First-principles data

compound	system	functional	remark	nearest-neighbor Nb-S distance (charge state +3) [angstrom]	displacement of Nb from the lattice site in charge state +3 [angstrom]	nearest-neighbor Nb-S distance (charge state +2) [angstrom]	displacement of Nb from the lattice site in charge state +2 [angstrom]
galena (PbS)	Nb-for-Pb substitution	DD-RSH-CAM	this charge state isn't settled	2.46	0.00	2.53	0.00